compound & symmetry & case & functional & result \\
\hline
tetragonal RaCrS$_2$ (100) surface & P4/nmm, no. 129 & film 9.2 angstroms in thickness & optPBE-vdW & work function Φ 3.3 eV \\
RuCo3 & P-6m2 & neutral Ru vacancy, 36-atom cell & r2SCAN & N(E) within ~0.4 eV of E$_F$ 1.008 states/eV per atom; spin polarization near the Fermi level -38.05 %; maximum local spin moment 1.939 μB \\